DFT results

Crystal & Symmetry & Functional & Remark & E_f [eV/atom] \\
\hline
Ta₂Ru₂CN₃ & #12 & AM05 & doubtful: it includes the strain energy of another functional's geometry & -0.2 \\